r2SCAN+rVV10 on r2SCAN geometries run on copper (Cu) (Fm3̄m, #225), cleavage along a (100) plane decorated with H interstitials, 3.92 H per nm² or 1 per 4 primitive cells of the plane, neutral cell, cut between atomic planes 1.79 Å apart (remark: not checked against measurements) finished: change in the rigid work of separation per H atom (from the pure crystal's) = -0.52 eV, peak traction (in rigid separation, estimated at r2SCAN's peak opening) = 23.2 GPa, relative change in the peak traction (from the pure crystal's, estimated at r2SCAN's peak opening) = -8.2 %
r2SCAN meta-GGA run on h-boron nitride (P6₃/mmc, #194), complex of substitutional oxygen on the nitrogen site and a nitrogen-on-boron antisite (ON–NB), at the measured lattice, charge -1 finished: Bader charge of N (one atom 1.2 Å from the defect's centre) = -0.34 e, Bader charge of N (mean over 2 atoms 1.9 Å from the defect's centre) = -1.60 e, Bader charge of B (mean over 2 atoms 2.0 Å from the defect's centre) = 2.27 e, Bader charge of B (mean over 2 atoms 2.5 Å from the defect's centre) = 2.18 e, Bader charge of N (one atom 2.5 Å from the defect's centre) = -2.22 e, Bader charge of N (one atom 2.6 Å from the defect's centre) = -2.22 e
harmonic transition-state theory on r2SCAN+rVV10//rev-vdW-DF2 run on the reaction Cu(acac)2* → Cu(CH3C(O)CHC(CH2)O)(acac)* + H* on Al-terminated θ-CuAl2(001) precovered with 1.6 CH3CH(CH2)CH3 per nm², 1.83 nm² cell, acac: acetylacetonate (remark: the same calculation in rev-vdW-DF2 missed its lab check on clean surfaces' barriers; the surface itself rearranges; counts from the reactant's rearranged layer; may be too fast, as any rise to the separated fragments isn't counted) finished: log10 of the reaction probability per collision from the gas (300 °C, if the layer doesn't block it) = 0.0
r2SCAN+rVV10 run on Ru(0001), with a quarter layer of O in hcp hollows (2×2), C atom (in C4H11NSi; bonded to 3 H and C; 3.3 Å above the adsorbate-free surface's top heavy atom) of reacted SiH3(NEt2) (split into C4H11NSi (on O and Ru) and 2 × H (on Ru)), coverage 0.99 per nm² (remark: other products may be lower) finished: bond length C-H = 1.09 Å, bond length C-C = 1.52 Å
GGA-PBEsol run on AlN (wurtzite), Be content 12.5% and Sn content 12.5% of cation sites, stress-free, one quasi-random Al36Be6Sn6N48 cell, uniform polarization reversal through the layered hexagonal structure (remark: the same calculation in r2SCAN+rVV10 missed its lab check; real films switch at far lower fields) finished: intrinsic coercive field from the path's steepest slope (forward) = 24.9 MV/cm, intrinsic coercive field from the path's steepest slope (backward) = 24.9 MV/cm
PBEsol at r2SCAN's lattice run on aluminum nitride (AlN), complex of substitutional silicon on the aluminum site and substitutional boron on the aluminum site (SiAl–BAl), charge -1, C1 symmetry, local vibrational mode: the 2nd highest of 4, mainly a stretch of N-B, in a phonon gap (remark: its lab check passed, but had no case like this) finished: harmonic wavenumber = 609 cm-1
LAK on r2SCAN geometries run on amorphous oxide with a metal composition of In:Ga:Zn = 1:1:4, Zn atom (bonded to 3 O and 1 H; to 4 O without the defect; 1.57 Å from the defect) at an O vacancy holding one H (charge -1; as H on metal; the missing O was bonded to 1 In and 2 Zn; nearest metals Zn at 1.6 Å, Zn at 1.8 Å, In at 1.8 Å, Zn at 2.8 Å and In at 2.9 Å) (remark: such values missed their lab check; a learned potential made the glass; metals trap two of the electrons, and in HSE06 such forms are almost never as stable as charge +1) finished: quadrupole coupling C_Q of ⁶⁷Zn = 20.6 MHz
r2SCAN+rVV10//rev-vdW-DF2 run on the reaction Al(CH3)* → Al* + CH3* on Al-terminated γ-TiAl(110) precovered with 11.0 C per nm², 1.37 nm² cell (remark: the same calculation in rev-vdW-DF2 missed its lab check on clean surfaces' barriers; the surface itself rearranges; the layer rearranges into a lower form than its reference; the layer has a lower arrangement that the search missed; the saddle has no imaginary mode on a rigid slab; counts from the reactant's rearranged layer; may include a further rebuilding of the surface; the slab's lower magnetic state isn't used) finished: activation barrier from the adsorbed reactant = 1.22 eV
HSE06 hybrid DFT run on polar orthorhombic hafnium oxide (Pca2₁, #29), complex of hydrogen at an interstitial site and substitutional titanium on the hafnium site (Hᵢ–Ti_Hf), charge 0, spin 1/2, about C1 symmetry, nucleus: H with 1 O at 0.97 Å, 1 Ti at 2.30 Å and 1 Hf at 2.43 Å, part of the defect, 2.3 Å from the atom with the most spin (remark: the electron may be partly the host's own) finished: isotropic ¹H hyperfine coupling a = 4.25 MHz, axial ¹H hyperfine coupling b (A∥ = a + 2b) = 6.92 MHz, net spin on the atom (in its Voronoi cell) = 0.011 electrons, net s spin on the atom (in its PAW sphere) = 0.001 electrons
r2SCAN+rVV10//rev-vdW-DF2 run on elementary step *SiH₃CH₃ → *SiH₂CH₃ + *H on Si-terminated C54-TiSi₂(111) in the presence of 1.7 preadsorbed C₆H₆ per nm², 1.82 nm² cell (remark: not checked against measurements; an adsorbed state may be short-lived) finished: reaction energy (each species adsorbed separately) = -0.36 eV
ωB97X-D3(BJ) run on TS for the abstraction In(CH₃)₃ + CF₃ → In(CH₂)(CH₃)₂ + CHF₃ in the gas phase, doublet path finished: C-H distance (breaking bond) = 1.29 Å, C-H Mayer bond order (breaking bond) = 0.60, C-H distance (forming bond) = 1.42 Å, C-H Mayer bond order (forming bond) = 0.42
harmonic transition-state theory on r2SCAN+rVV10//rev-vdW-DF2 run on reaction CoCp(CO)2* → Co(CO)2* + (Cp)* on Co/Si-terminated CoSi(100) precovered with 14.1 Si per nm², 1.56 nm² cell (remark: the same calculation in rev-vdW-DF2 missed its lab check on clean surfaces' barriers; the surface itself rearranges; the barrier may be too high, as the path starts above the reactants' lowest state; DFT didn't follow the whole path; the slab's lower magnetic state isn't used; may be too fast, as any rise to the separated fragments isn't counted) finished: log10 of the forward rate constant in s⁻¹ (200 °C) = 7.4, log10 of the forward rate constant in s⁻¹ (300 °C) = 8.5, log10 of the forward rate constant in s⁻¹ (400 °C) = 9.3